Computed values

Ni4SiY (Cmmm, #65), with the a axis shorter than b; TASK (remark: not checked against measurements); a-axis ρ₀λ figure of merit in the constant-mean-free-path approximation: 14.8 ×10⁻¹⁶ Ω m²; ρ₀λ product along b (constant mean free path approximation): 9.60 ×10⁻¹⁶ Ω m²; ρ₀λ product along c (constant mean free path approximation): 10.4 ×10⁻¹⁶ Ω m²; (ρ₀λ)_avg, average over transport directions, constant mean free path: 11.2 ×10⁻¹⁶ Ω m²
amorphous In-Ga-Zn oxide (In:Ga:Zn = 1:3:2), O atom (neighbours Ga at 1.87 Å (which has 5 O), Ga at 1.90 Å (4 O), Zn at 1.98 Å (4 O); 3.96 Å from the defect) at an O vacancy (charge +2; the missing O was bonded to 1 In, 1 Ga and 1 Zn; nearest metals In at 2.2 Å, Ga at 2.5 Å, Zn at 2.7 Å, Zn at 3.0 Å and Ga at 3.8 Å), 1 eV broadening, energy scale calibrated to ZnO's measured peak; r2SCAN with half a core hole (remark: not checked against measurements; a learned potential made the glass; includes a lasting rearrangement of the glass); X-ray absorption cross-section σ at O K-edge peak 1 of 4: 1.24 Mb; peak absorption cross section at the oxygen K edge (2nd peak out of 4): 1.08 Mb; σ_peak (O K-edge XAS, peak 3 of 4): 0.69 Mb; O K-edge XAS peak cross-section (peak 4 of 4): 0.72 Mb
amorphous ZrO2/amorphous Al2O3 heterostructure, Zr atom (bonded to 7 O at 2.01 to 2.72 Å; 3.9 Å from the defect's centre; 1.6 Å into the amorphous ZrO2 from the interface) at interstitial H (charge +1; 1.6 Å into the amorphous Al2O3 from the interface) in a stack; HSE06 ΔSCF (remark: atoms' shifts narrowly missed their lab check; one small model of the interface); Zr 3d CLS vs. the same atom with the defect absent: 0.31 eV
trisilylamine adsorbed on fluorinated α-Al2O3(0001), with 15.3 bridging F per nm², coverage 0.73 per nm², intact; r2SCAN+rVV10 (remark: not checked against measurements); adsorption energy, negative when adsorption is favourable: -0.39 eV
a shorted capacitor of polar (Pca21) Hf0.5Zr0.5O2 (111) between Ru(0001) electrodes, 6 cation planes thick, ordered alloy, hcp Ru strained to fit the film, abrupt single-domain model, polarization counted from cubic fluorite, with La in place of all the outermost cations and 1/2 O removed for each outermost cation at its top interface, polarized toward the top interface; r2SCAN+rVV10 (remark: not checked against measurements); polarisation perpendicular to the film for its central atomic structure at E = 0, relative to Fm-3m fluorite: 36.9 μC/cm2; electric flux density D at mid-thickness of the film: 38.3 μC/cm2; perpendicular strain ε_⊥ at the centre of the film, measured from bulk with the same in-plane lattice: 0.1 %; mean cation–anion relative polar displacement along the plane normal in the bulk: 0.17 Å
amorphous SiO2 surface with OH at an areal density of 4.1 nm⁻², N atom (in a molecule with no bond to the surface; bonded to 2 H and C; accepting an H bond from O) of intact adsorbed aniline, coverage 0.69 per nm²; r2SCAN ΔSCF on r2SCAN+rVV10 geometries (remark: not checked against measurements; one small patch, and a learned potential made the glass; the surface is metastable, as it has a lower form); N 1s binding energy shift relative to N bonded to 2 H and C in gas-phase aniline: 0.02 eV; initial-state part of the N 1s shift (relative to N bonded to 2 H and C in gaseous aniline): 0.95 eV; final-state (screening) part of the N 1s shift (relative to N bonded to 2 H and C in gaseous aniline): -0.93 eV
Ge–Sn oxidation by H2O2(aq) in GeSn modeled as the GeH2(OH)-SnH3 cluster, 3 further explicit waters, etchant at 1 mol/L, one-step oxidation; ωB97M-V/SMD//B3LYP-D4 (remark: this method missed its lab check; probably too high, as this functional overestimates saddles with a long O-O bond); Gibbs energy of the transition state relative to the separated reactants (Ge-O forms, Sn-O forms, Ge-Sn breaks, O-O breaks and 2 H transfers, 25 °C): 153.1 kJ/mol
amorphous InGaZnO4 with an areal OH density of 6.9 groups/nm², reaction O-H* + O-Hf(NMe2)3* → (O)2Hf(NMe2)2* + HNMe2 (later ligand exchange; following O-H* + Hf(NMe2)4 → O-Hf(NMe2)3* + HNMe2; the grafted Hf is bonded to one O and one OH of the surface), 1.16 nm² cell; HSE06-D3(BJ)//r2SCAN+rVV10 (remark: not checked against measurements; may be largely strain; one patch of a glass that a learned potential made; other bonds change too); overall reaction energy, products separated: 0.14 eV; energy of reaction to the adsorbed products (desorption not included): -0.80 eV; energy needed to release the adsorbed product into the gas phase: 0.94 eV
free-standing (100) slab of polar orthorhombic (Pca21) ZrO2 with 4 cation layers, polar axis c, with 2 × (O replaced by 2 F) on each face per 26 Å² cell; LDA on r2SCAN+rVV10 geometries (remark: not checked against measurements); γ_surf (mean of both faces, relative to the crystal and free HF and H2O at 0 K): -1.2 J m-2; ΔE vs. bulk m-phase (P21/c) and free HF and H2O at 0 K: -425.5 meV per cation; polymorph energy of the bulk from which the slab was cut, measured from the monoclinic (P21/c) bulk: 40.1 meV per cation; ΔE per O → 2 F exchange vs. the bare slab (HF in, H2O out, negative if favorable): -2.566 eV; magnitude of the vacuum-level step across the film: 0.00 eV
cubic Sc2O3 (Ia-3), vacancy of O next to a vacancy of Sc, charge -1, on the Sc site with 6 O at 2.08 to 2.16 Å, atom: Sc with 6 O at 1.99 to 2.23 Å, 3.1 Å from the defect; r2SCAN ΔSCF (remark: such values missed their lab check, which had only other elements); Sc 2p binding energy shift with respect to the corresponding site in the pristine bulk: -0.73 eV; Sc 2p core-level binding energy shift relative to the average over Sc sites in the perfect crystal: -0.65 eV; initial-state Sc 2p binding-energy shift with respect to the corresponding site in the pristine crystal: -0.75 eV; core-hole screening component of the scandium 2p XPS chemical shift vs. the same crystallographic site in the defect-free crystal: 0.02 eV
CH3NC(CH3)NCH2 on Al/Co-terminated CoAl(110); detailed balance with unit sticking on r2SCAN+rVV10//rev-vdW-DF2 (remark: the same calculation in rev-vdW-DF2 missed its lab check on binding energies; the slab's lower magnetic state isn't used); log10 of the desorption rate constant in s⁻¹ at 200 °C: -14.8; log10 of the desorption rate constant in s⁻¹ at 300 °C: -8.6; log10 of the desorption rate constant in s⁻¹ at 400 °C: -4.3
CdPt (P4/mmm, #123); r2SCAN with spin–orbit coupling + Boltzmann transport (remark: the same calculation in r2SCAN missed its lab check); electrical resistivity due to phonon scattering at 295 K, current along a: 5.10 micro-ohm cm; phonon-limited electrical resistivity along c at 295 K: 3.13 micro-ohm cm; average electrical resistivity over crystal directions at 295 K, phonon scattering only: 4.22 micro-ohm cm
wurtzite AlN with B on 8.33% of the cation sites, (0001) film at -3% biaxial strain, one quasi-random Al44B4N48 cell, single domain; r2SCAN+rVV10 (remark: this method missed its lab check); effective piezoelectric coefficient d33,f of a clamped film along the film normal: 1.48 pm/V
first intermediate in the aqueous cleavage of the Si-O bond of Si(OH)3-OSi(OH)3 (a cluster model of SiO2) by HF with acetic acid, 3 further explicit waters, etchant at 1 mol/L, its parts already together, associative path; at this point: adduct; ωB97M-V/SMD//B3LYP-D4; Si-O Wiberg bond order (bond to the leaving group): 0.56; intrinsic atomic orbital partial charge on the central silicon atom: 1.92 e; charge of the departing O atom in the intrinsic atomic orbital basis: -1.05 e; Wiberg bond index of the newly formed Si–F bond: 0.48
non-crystalline Si3N4 with 4.3 surface NH2 and 4.3 surface NH per square nanometer, methylsilane adsorbed, 1.16 nm² cell, gas at 10 Pa; transition-state theory on r2SCAN+rVV10 (remark: not checked against measurements; one patch of a glass that a learned potential made; the slab has a lower form); log10 of the equilibrium fractional coverage by the intact molecule at 250 °C, ignoring reactions: -8.4
Au5InK3 (Imma, #74), r2SCAN structure, axes a < c < b; DFT (PBEsol); average carrier speed at the Fermi level: 5.22 ×10⁵ m/s
Si(110) slab with H atoms on the remaining surface sites, band of the Si-H stretch of SiH bonded to three Si (2 modes per cell) at the reacting site before the step SiH3Cl(g) → SiH3* + Cl* (at two bonded surface atoms (bare Si and bare Si)), 1.3 nm² cell; DFT (PBEsol); intensity-weighted band center in the harmonic approximation: 2082 1/cm
H_i defect in amorphous In-Ga-Zn oxide, cation ratio In:Ga:Zn = 10:1:1, 177-atom sample no. 7, Fermi level at the conduction band minimum, against ½H2; HSE06 (relaxed in HSE06) (remark: a learned potential made the glass; not checked against measurements; includes a lasting rearrangement of the glass); minimum E_form over sites (q = -1, hydroxyl next to 2 trapped electrons): -0.22 eV
wurtzite GaN with Er on 4.17% of the cation sites, stress-free, one quasi-random Ga46Er2N48 cell; hybrid DFT (HSE06) (remark: not checked against measurements); thickness coupling coefficient kt²: 2.2 %
polar orthorhombic (Pca21) ZrO2 with Ca on 3.12% of the cation sites and compensating vacancies on 1.56% of the O sites, (001) film at -2% biaxial strain, one quasi-random Zr31CaO63 cell, uniform polarization reversal with the polar and spacer layers swapping roles; DFT (PBEsol) (remark: the same calculation in r2SCAN+rVV10 missed its lab check; real films switch at far lower fields); E_c (intrinsic, max. path slope, forward): 8.4 MV/cm; homogeneous-switching coercive field from the path's steepest slope, backward: 6.7 MV/cm
Al(100) slab, initially bare, with Cl surface coverage of 3.1 atoms per square nanometre, removal of one surface atom as AlCl(g), 1.27 nm² cell; r2SCAN+rVV10 (remark: not checked against measurements; a rebuilt layer, which a real surface needn't reach; an upper bound); energy of removal at the most favourable site found, using surface ligands where any are needed: 2.30 eV
Ge(111):Cl (1 Cl per top Ge), etch step (*Ge)3GeCl + NH3(g) → (*Ge)3Ge(NH2) + HCl(g) (NH3 replacing Cl), 1.25 nm² cell; RPBE//r2SCAN+rVV10 (remark: not checked against measurements; other bonds change too); E_rxn (non-interacting products minus non-interacting reactants): 0.58 eV; ΔE_rxn from isolated reactants to adsorbed products (before desorption): 0.56 eV; energy required to desorb the volatile reaction product: 0.02 eV
interstitial H near the interface of amorphous Al2O3 on β-Ga2O3(-201), 5.3 Å into the amorphous Al2O3 from interface 1, bonded to 1 O at charge +1, bonded to 2 Al at charge -1; TASK (remark: one site in one model; the same calculation in HSE06 missed its lab check); (+1/-1) trap energy level above the β-Ga2O3 valence band (E_T − E_V): 3.92 eV
gas-phase EI fragmentation pathway AsO(OH) + e⁻ → [AsO]⁺ + OH + 2e⁻; PBE0-D3(BJ)//ωB97X-D3(BJ) (remark: not checked against measurements); thermodynamic threshold (T = 0 K): 12.36 eV
HCl on the Al/Sc-terminated (111) surface of Al3Sc at an initial Cl coverage of 8.6 atoms nm⁻², 1.16 nm² cell; RPBE//rev-vdW-DF2 (remark: the same calculation in rev-vdW-DF2 missed its lab check on clean surfaces); surface binding energy of the adsorbate, E_b (negative if bound): 0.20 eV
gaseous ReH⁻, sextet, anion of: rhenium monohydride; ωB97X-D3(BJ); vibrational zero-point energy: 0.092 eV; ω_harm: 1479 1/cm
gaseous RhH(OAc)2⁻, anion of: bis(acetato)hydridorhodium; ωB97M-V//ωB97X-D3(BJ); multiplicity of the most stable spin state: 2
amorphous SiCN:H dielectric whose H atomic fraction is 39% (represented by Si36N22C28H54), reaction Si-N + H2O → Si-OH + H-N of one molecule with one Si-N bond, at one 1.77 Å bond picked as typical, with the attacked Si bonded to 1 N and 3 C, and the leaving N to 3 Si at angles of 113° and 119° to the bond, at the transition state; r2SCAN+rVV10 (remark: the glass is a bond-switching model); Bader charge on Si at the site of attack: 2.79 e; Bader charge of the leaving nitrogen: -2.16 e; atoms-in-molecules (AIM) net charge of the molecule's oxygen: -1.36 e; atoms-in-molecules (AIM) net charge of the transferred hydrogen: 0.57 e
the reaction cyclo[C(C(C)(CH3))CHCHC(CH2)CHCH]* + O* → cyclo[C(C(C)(CH3))CHCHC(CH)CHCH]* + OH* on Ru(10-11); harmonic transition-state theory on RPBE//rev-vdW-DF2; log10(k_f/s⁻¹) at 200 °C, per site at unit coverages: -0.7; log10(k_f/s⁻¹) at 300 °C, per site at unit coverages: 1.7; log10(k_f/s⁻¹) at 400 °C, per site at unit coverages: 3.4; log10(k_rev/s⁻¹) at 300 °C, per site at unit coverages: 7.0
migration of the cyclic ligand from Rh(cyclo[CCHCHCHCH])* onto the Al/Rh-terminated RhAl(110) surface, leaving a bare Rh adatom; harmonic transition-state theory on r2SCAN+rVV10//rev-vdW-DF2 (remark: the same calculation in rev-vdW-DF2 missed its lab check on barriers; the saddle has no imaginary mode on a rigid slab); log₁₀ of the forward rate constant k_f (s⁻¹) at 200 °C: 5.3; log₁₀ of the forward rate constant k_f (s⁻¹) at 300 °C: 6.6; log₁₀ of the forward rate constant k_f (s⁻¹) at 400 °C: 7.6; log10(k_rev/s⁻¹) at 300 °C, per site at unit coverages: 12.6
BeO (P63mc, #186), I_2 stacking fault on (0001), repeated every 48 Å; HSE06 on r2SCAN geometries; theoretical band gap reduction: 0.058 eV; ΔE_v relative to the perfect crystal: 0.019 eV; CBM shift relative to the perfect crystal: -0.039 eV; theoretical bandgap of the fault-free crystal: 9.564 eV
slab model of the monoclinic HfO2 (-101) surface (P21/c, free-standing, 6 cation layers), bare; HSE06 on r2SCAN+rVV10 geometries (remark: not checked against measurements; the k-mesh can miss a band edge); electron affinity measured from the bulk E_C to the mean of the two surface vacuum levels: 1.83 eV